[N12] Pd-Ru compound PdRu (P-6m2, no. 187), 3/3 superlattice: DOS near EF (about ±0.4 eV) = 1.130 states/eV per atom
[N12-SX] Sr-Ca-Au-Bi compound SrCaAu2Bi2 (P3m1, no. 156), 2/2 superlattice: computed band gap = 0.00 eV
[optB86b-vdW] strontium lithium copper phosphide (Sr2LiCuP2) (Pmm2, no. 25), 1/1 superlattice: computed band gap = 0.00 eV
[DFT (LDA)] 1T-NbS2 (P-3m1, no. 164): DOS near EF (about ±0.4 eV) = 0.491 states/eV per atom
[r2SCAN+D3(BJ)] ordered Hf0.5Ti0.5Te2 (P2/m, no. 10): average distance from Hf to its 6 nearest neighbors = 2.854 Å
[PET-OMAD-S (machine-learned potential)] Cu3Ru3Ir2 (P-6m2), 1 + 1 superlattice: VRH shear modulus G = 94.13 GPa, VRH Young's modulus = 252.2 GPa, highest Γ-point phonon frequency of the simulation cell = 255.2 cm-1, ν_VRH = 0.340, speed of sound (longitudinal, polycrystalline) = 5.245 km s⁻¹, speed of sound (shear waves, polycrystal) = 2.585 km s⁻¹
[hybrid DFT (HSE06)] potassium sodium niobium oxide (KNaNb2O6) (P4mm, no. 99), 1/1 superlattice: mean atomic volume = 12.6 Å^3/atom
[r2SCAN+D3(BJ)] montroydite (HgO) (Pnma, no. 62): optical transition energy (median) = 5.707 eV